Simulation summary

Calculations on K3Mo2O7Cl in P6_3/mmc, no. 194 with AM05 yield an electron band mass of 3.21 m₀.
Calculations on PbCd3Se2Te2 in Cm, no. 8 with GLLB-SC yield an electron band mass of 0.26 m₀.
Calculations on potassium hexabromoselenate in Fm-3m, no. 225 (-2% uniaxial strain parallel to [111]) with GLLB-SC (remark: doubtful) yield an electron band mass of 0.40 m₀.
With DFT-LDA, we obtain for vacancy-ordered double perovskite rubidium hexachlorotellurate ((001) in-plane biaxial strain of -2.4%) an electron band mass of 0.43 m₀.
Calculations on YGaAl4N6 in P3m1 with GGA-PBE yield an electron band mass of 0.29 m₀.
With r2SCAN+D4, we obtain for CsNC in Amm2, no. 38 an electron band mass of 0.68 m₀.
Calculations on Ca2ZrSnO6 in P4/mmm, no. 123 with vdW-DF-cx yield an electron band mass of 0.36 m₀.
Calculations on Cd5S4Se in Imm2, no. 44 (-2.4% uniaxial strain parallel to [001]) with GGA-PBEsol yield an electron band mass of 0.10 m₀.
Calculations on layered lithium cobalt oxide ((11-20)-plane biaxial strain: -1.5%, cell clamped out of plane) with GGA-PBEsol yield an electron band mass of 1.55 m₀.
With GGA-PBEsol, we obtain for LiCuO in Cmme an electron band mass of 0.47 m₀.
With r²SCAN, we obtain for RbCuTiN2 in P-4m2, no. 115 (-1.5% uniaxial strain parallel to [100]) an electron band mass of 0.44 m₀.
Calculations on YSc2AlN4 in P1 (P1 order with 58% unlike pairs) with rev-vdW-DF2 yield an electron band mass of 0.27 m₀.
With PW91, we obtain for GeSi2O6 in C2 (-2.4% uniaxial strain along [001]) an electron band mass of 0.57 m₀.
Calculations on BPO4 in P1 with GGA-PBEsol yield an electron band mass of 0.81 m₀.
Calculations on zinc silicon nitride in P3m1, no. 156 with GGA-PBE yield an electron band mass of 0.21 m₀.
With GGA-PBE, we obtain for Ge5SiN8 in F-43m, no. 216 (+0.5% uniaxial strain parallel to [001]) an electron band mass of 0.39 m₀.
Calculations on Sn3SiO8 in C2/m (-1% biaxial strain in the (001) plane) with r²SCAN yield an electron band mass of 0.26 m₀.
Calculations on RbAlSiO4 in P6_3, no. 173 (cell parameters taken from KAlSiO4) with mBJ yield an electron band mass of 0.53 m₀.
Calculations on HfSn3O8 in P-42m (at 4 GPa) with SCAN yield an electron band mass of 0.26 m₀.
Calculations on KLaTi2O6 in P4/mmm, no. 123 with DFT-LDA yield an electron band mass of 0.58 m₀.
With LAK, we obtain for Sr2LaRuO6 in R-3 an electron band mass of 0.98 m₀.
With GGA-PBEsol, we obtain for Ga2PAs in Cmm2, no. 35 an electron band mass of 0.07 m₀.
With PBEsol+U, we obtain for Hf2GeSiO8 in I-4m2, no. 119 an electron band mass of 0.56 m₀.
With GGA-PBEsol, we obtain for Mg3Zn5O8 in Cm, no. 8 ((100)-plane biaxial strain: -2.25%, cell clamped out of plane) an electron band mass of 0.24 m₀.
With PBEsol+D3, we obtain for Zn2SeTe in P3m1, no. 156 an electron band mass of 0.10 m₀.
With GGA-PBEsol, we obtain for MgZnW2O8 in P2, no. 3 (+1.2% uniaxial strain parallel to [001]) an electron band mass of 1.93 m₀.
With GGA-PBEsol, we obtain for Mg2InGa3O8 in R-3m (+1.6% biaxial strain in the (0001) plane, other dimensions held) an electron band mass of 0.26 m₀.
With GGA-PBE, we obtain for Sn3SiC4 in P-43m, no. 215 ((001) in-plane biaxial strain of +0.5%) (remark: doubtful: the k-points may have missed a band edge, or a crossing of bands) an electron band mass of 0.45 m₀.
With revPBE+D3(BJ), we obtain for MgZnO2 in R-3m, no. 166 ((0001) in-plane biaxial strain of +2%) an electron band mass of 0.28 m₀.
Calculations on InAl5P6 in P31m, no. 157 with GGA-PBE (remark: doubtful) yield an electron band mass of 0.34 m₀.
With GGA-PBEsol, we obtain for Pb3Se2Te in P-6m2, no. 187 an electron band mass of 0.21 m₀.
Calculations on barium monoferrite (BaFe2S4) in I4/m, no. 87 ((001)-plane biaxial strain: +2.4%, cell clamped out of plane) with GGA-PBE yield an electron band mass of 4.90 m₀.